Computed values

Task: estimate the transition-state theory on optB88-vdW//r2SCAN+rVV10 (no better than guessing on published processes) result for the initial uptake of tricarbonyl(trimethylenemethane)ruthenium with no inhibitor on bare Ru(0001) versus amorphous TiO2 with 4.1 OH per nm² (precursor at 10 Pa) (remark: r2SCAN+rVV10 missed its lab check on sticking probabilities; first steps on ideal surfaces, not a film's selectivity; one patch of a glass that a learned potential made; this approach missed its lab check on selectivity; uptake on Ru(0001) may be too high).
Answer: log10(R_Ru(0001)/R_TiO$_2$) for uptake at 150 °C 6.9 and log10(R_Ru(0001)/R_TiO$_2$) for uptake at 250 °C 6.7

Task: estimate the ωB97M-V/SMD//B3LYP-D4 result for the aqueous Si–Ge oxidation reaction between H$_2$O$_2$ and the SiHF$_2$–GeH$_3$ molecular cluster model of SiGe (with 3 extra water molecules treated explicitly, 1 mol L⁻¹ etchant, oxidation via a multistep mechanism) (remark: this method missed its lab check; ωB97M-V's barriers for Ge and SiGe are far above those from measured etch rates).
Answer: maximum Gibbs energy rise from the reactants or any minimum to a later transition state at 25 °C 62.1 kJ/mol, log10 of the Eyring rate constant per bond (s⁻¹) at 25 °C and 1 M etchant 1.9 and per-bond log_10(k$_{TST}$/L mol⁻¹ s⁻¹) at 25 °C in the dilute limit 1.9

Q: What does HSE06 ΔSCF on r2SCAN+rVV10 geometries give for a C atom (in C4H12N2Zr; bonded to 3 H and N; one of 4 alike) of the adsorbed product of the step O-H* + O-Zr(NMe2)3* → (O)2Zr(NMe2)2* + HNMe2 (earlier: Zr(NMe2)4 binds at O-H and loses NMe2 as HNMe2) on OH-terminated amorphous SiO$_2$ (4.1 OH nm⁻²) (adsorption density 0.69 nm⁻²) (remark: not checked against measurements; one small patch, and a learned potential made the glass; the surface is metastable, as it has a lower form; the product may have lower forms)?
A: The core-level shift (CLS) of C 1s relative to C with 3 H and one N as bonded neighbours in the isolated Zr(NMe2)4 molecule is 0.18 eV.

Q: What does r²SCAN give for missing O atom near the interface of amorphous HfO$_2$ with amorphous In$_2$O$_3$ (2.6 Å from interface 2 in a-In$_2$O$_3$, coordinated by 4 In) (remark: one site in one model; shallow levels aren't counted; a lower structure may be missing)?
A: The only stable charge state within the gap of amorphous In$_2$O$_3$ is 2 e.

Task: estimate the HSE06 result for interstitial Ti in alpha-TeO2 (P41212) (remark: this charge state isn't settled).
Answer: distance between Ti and its nearest neighbor O in the +4 charge state 1.72 Å, distance between Ti and its nearest neighbor O in the +2 charge state 1.80 Å and distance between Ti and its nearest neighbor O in the 0 charge state 1.76 Å

Q: What does optB88-vdW//r2SCAN+rVV10 give for a full inhibitor layer of (dimethylamino)trimethylsilane (bound by SiMe3(NMe2) + H* → SiC3H9* + C2H7N) on amorphous MoO$_3$ with 4.1 OH/nm² (model of the native oxide on Mo) (1.46 nm² surface unit cell, packing density 2.7 molecules/nm²) (remark: r2SCAN+rVV10 missed its lab check on layers' densities and losses; one patch of a glass that a learned potential made)?
A: The average reaction energy per molecule is -1.03 eV and the ΔE for re-adding the most weakly bound molecule to the layer is -0.93 eV.

Task: estimate the HSE06 result for wurtzite GaN with Ca on 25% of the cation sites and Si on 25% of the cation sites (stress-free, one quasi-random Ga24Ca12Si12N48 cell, single domain) (remark: the same calculation in r2SCAN+rVV10 missed its lab check).
Answer: piezoelectric modulus d$_{33}$ 7.0 pm/V, piezoelectric modulus d$_{31}$ -2.9 pm/V, piezoelectric modulus d$_{15}$ -2.6 pm/V and effective thin-film piezoelectric constant d33,f, clamped in plane, along c 4.72 pm/V

Q: What does transition-state theory on rev-vdW-DF2//r2SCAN+rVV10 give for the reaction Hf(NMe2)4 → C8H23HfN4* + H* (by C-H scission; Hf(NMe2)4 = tetrakis(dimethylamido)hafnium) at a full inhibitor layer of aniline (bound by aniline → C6H6N* + H*; 4.5 per nm²), less one molecule per cell, on clean C54-TiSi$_2$(001) surface (1.57 nm² surface unit cell, gas-phase pressure of 10 Pa) (remark: not checked against measurements; assumes that the H is carried off; other bonds change too; the inhibitors move aside, over an unknown barrier; the slab has a lower form; with estimated vibrations)?
A: The log10(net TOF / s⁻¹) at 150 °C, without competing reactions is -22.3, the log10(net TOF / s⁻¹) at 250 °C, without competing reactions is -19.4 and the log10(net TOF / s⁻¹) at 350 °C, without competing reactions is -17.4.

Task: estimate the PBEsol on HSE06 geometries result for O-site N in cubic Y$_2$O$_3$ (charge 0, spin 1/2, about C1 symmetry, nucleus: O with 4 Y at 2.25 to 2.34 Å, 2.95 Å from the atom with the most spin).
Answer: a$_{iso}$(¹⁷O) -2.38 MHz, anisotropic ¹⁷O hyperfine coupling constant b (A∥ = a + 2b) -4.44 MHz, electric quadrupole interaction constant eQV_zz/h of O-17 -0.49 MHz and Voronoi spin population of the atom 0.027 electrons

Q: What does rev-vdW-DF2 give for CH$_3$N(CH$_2$)CH$_2$CH(CH$_3$)O adsorption on Ni-terminated δ-Ni$_2$Si(100), axes ordered b < a < c?
A: The net adsorbate charge (Bader partitioning of the electron density) is -0.70 e, the Δφ on adsorption at 1.05 nm² per adsorbate is -1.31 eV and the ω$_{max}$ of the adsorbate (harmonic) is 3108 cm-1.

Task: estimate the transition-state theory on HSE06-D3(BJ)//r2SCAN+rVV10 result for the reaction O-H* + MoOCl4 → O-MoOCl3* + HCl at a full inhibitor layer of acetic acid (bound by AcOH + OH* → C2H3O2* + H2O; 5.4 per nm²) on amorphous Al2O3 with 7.2 OH per nm² (1.11 nm² cell, gas at 10 Pa) (remark: not checked against measurements; one patch of a glass that a learned potential made; the reference layer relaxed to a lower form; the slab has a lower form; with estimated vibrations).
Answer: E$_a$(from adsorbed state, 400 °C) in the Arrhenius rate law 3.08 eV, log10 of the first-order rate constant for reaction of the adsorbed species, in s⁻¹, at 400 °C -9.9, log10 of the rate constant of the reverse reaction in s⁻¹ at 400 °C 0.8, −k$_B$ d ln k$_{des}$/d(1/T) of the gaseous product at 400 °C 0.26 eV, log10 of the rate coefficient for desorption of the gaseous product in s⁻¹ at 400 °C 12.3 and log10 of the reactive sticking probability at 400 °C -20.3

Task: estimate the PBEsol result for the band of the antisymmetric deformation of CH3 bonded to Si (6 modes per cell) at the reacting site after the step Si-H* + SiMe3(NMe2) → Si-SiMe3* + HNMe2 on H-passivated Si(100)-2×1 surface made up of H–Si–Si–H dimers (in-plane cell area of 1.2 nm²) (remark: the product may have lower forms).
Answer: intensity-weighted band centre (harmonic) 1373 cm-1